Computed values

triclinic Al2FeCa2HSi4BO16 (space group P-1) by r2SCAN+U -> splitting between the top valence band and the next same-spin band 0.00 eV, energy distance to the opposite-spin VBM 1.42 eV
orthorhombic sodium lithium iron chloride NaLiFeCl4 (space group Imma) by r2SCAN+U -> splitting between the top valence band and the next same-spin band 0.01 eV
trigonal ordered Cs0.5Na0.5FeI4 (space group P-3) by r2SCAN+U+rVV10 -> splitting between the top valence band and the next same-spin band 0.00 eV
monoclinic CrFeLaCaO6 (space group Pc) by r2SCAN+U -> splitting between the top valence band and the next same-spin band 0.00 eV
tapiolite Ta2FeO6 by r2SCAN+U -> splitting between the top valence band and the next same-spin band 0.00 eV
trigonal lead vanadium chloride PbV2Cl6 (space group P-31m) by r2SCAN+U+rVV10 -> splitting between the top valence band and the next same-spin band 0.01 eV
tetragonal cesium cobalt fluoride Cs3CoF5 (space group I4/mcm) by r2SCAN+U -> splitting between the top valence band and the next same-spin band 0.00 eV, energy distance to the opposite-spin VBM 1.00 eV
GdNpPO (space group Pmc21) by r2SCAN -> splitting between the top valence band and the next same-spin band 0.00 eV
LiV2O2F3 (space group Cc) by r2SCAN+U -> splitting between the top valence band and the next same-spin band 0.00 eV
tetragonal manganese oxide Mn3O4 (space group I4_1/a) by r2SCAN+U -> splitting between the top valence band and the next same-spin band 0.02 eV
tetragonal strontium chromium tin oxide Sr2CrSnO6 (space group P4/mmm) by r2SCAN+U -> splitting between the top valence band and the next same-spin band 0.13 eV
CuMgFeF6 (space group P42nm) by r2SCAN+U -> splitting between the top valence band and the next same-spin band 0.00 eV
MnH2Br4 (space group P-1) by r2SCAN+U+rVV10 -> splitting between the top valence band and the next same-spin band 0.60 eV
NaMnVO4 (space group Cmcm) by r2SCAN+U -> splitting between the top valence band and the next same-spin band 0.00 eV
Cu2Co3O8 (space group P-1) by r2SCAN+U -> splitting between the top valence band and the next same-spin band 0.12 eV
cubic WNiEuSrO6 (space group F-43m) by r2SCAN+U -> splitting between the top valence band and the next same-spin band 0.01 eV
trigonal lithium gadolinium antimonide Li3GdSb2 (space group P-3m1) by r2SCAN -> splitting between the top valence band and the next same-spin band 0.18 eV
monoclinic lithium yttrium iridium oxide LiY2IrO6 (space group P2_1/c) by r2SCAN -> splitting between the top valence band and the next same-spin band 0.00 eV
tetragonal cesium strontium chromium chloride Cs2SrCrCl6 (space group I4/mmm) by r2SCAN+U+rVV10 -> splitting between the top valence band and the next same-spin band 1.07 eV
monoclinic CuO5Se (space group P2_1/c) by r2SCAN -> splitting between the top valence band and the next same-spin band 0.00 eV
triclinic titanium niobium oxide TiNbO4 (space group P-1) by r2SCAN+U -> splitting between the top valence band and the next same-spin band 0.03 eV
LaAlIrO6 (space group P-31c) by r2SCAN -> splitting between the top valence band and the next same-spin band 0.02 eV
LiAg3Np2S6 (space group C2/m) by r2SCAN -> splitting between the top valence band and the next same-spin band 0.01 eV
trigonal CrBaAsO6 (space group P312) by r2SCAN+U -> splitting between the top valence band and the next same-spin band 0.50 eV
ThMnPN (space group P4/nmm) by r2SCAN -> splitting between the top valence band and the next same-spin band 0.00 eV
Na3NpF7 (space group Cm) by r2SCAN -> splitting between the top valence band and the next same-spin band 0.03 eV, energy distance to the opposite-spin VBM 2.92 eV
triclinic sodium silver nickel bromide Na2AgNiBr6 (space group P1) by r2SCAN+U+rVV10 -> splitting between the top valence band and the next same-spin band 0.01 eV
monoclinic NiCaSi2O6 (space group C2/c) by r2SCAN+U -> splitting between the top valence band and the next same-spin band 0.00 eV
tetragonal rubidium iron chloride Rb2FeCl4 (space group I4/mmm) by r2SCAN+U+rVV10 -> splitting between the top valence band and the next same-spin band 0.84 eV
tetragonal rubidium nickel chloride Rb2NiCl5 (space group I4mm) by r2SCAN+U+rVV10 -> splitting between the top valence band and the next same-spin band 0.07 eV, energy distance to the opposite-spin VBM 0.18 eV
rhombohedral sodium chromium titanium sulfide Na3Cr3TiS8 (space group R-3m) by r2SCAN -> splitting between the top valence band and the next same-spin band 0.00 eV
triclinic calcium iron fluoride CaFeF6 (space group P-1) by r2SCAN+U -> splitting between the top valence band and the next same-spin band 1.01 eV, energy distance to the opposite-spin VBM 0.95 eV